The (11-20) surface of SrAgIn2 in R-3m (4.7 Å film) was studied in optPBE-vdW, where its surface energy equals 0.7 J/m2.
Co substituting for Ni (site 3 of 4) in CaY3Ni8 in Cm (1 in 24) was studied in r2SCAN+rVV10, where its density of states within about 0.4 eV of the Fermi level equals 0.738 states/eV per atom, its spin polarisation near the Fermi level equals -13.05 %, its net spin moment of the cell equals 2.571 μB and its largest spin moment on one atom equals 1.685 μB.
the (101) Sc5PdGa4 surface in P4/mmm, No. 123 (13.0-Å-thick slab) was studied in r2SCAN+SOC, where its density of states within about 0.2 eV of the Fermi level equals 0.603 states/eV per atom.
NbW3Co4Ge4 in Pm, No. 6 was studied in SevenNet-0 (machine-learned potential), where its volume equals 14 Å³/atom.
the (100) SrPd2GaSi surface in P4/nmm, No. 129 (8.6-Å-thick slab) was studied in DFT-HSE06 (remark: doubtful), where its density of states within about 0.2 eV of the Fermi level equals 0.491 states/eV per atom.
Within DFT-PBEsol, Ru2CuAl3 in Cmmm, No. 65 is found to have a density of states within about 0.2 eV of the Fermi level of 0.317 states/eV per atom, a shear modulus (Hill average) of 103.6 GPa, a Young's modulus (Hill average) of 262.6 GPa, a Poisson's ratio (Hill average) of 0.268, a longitudinal speed of sound in a polycrystal of 6.662 km/s and a transverse speed of sound in a polycrystal of 3.752 km/s.
Sc2Cu5NiGe in Cm, No. 8 was studied in DFT (LDA), where its computed band gap equals 0.0 eV.
The (010) surface of Be2HgZnSe4 in Cm (3.9 Å film) was studied in DFT-PBEsol, where its computed smallest direct gap equals 2.522 eV.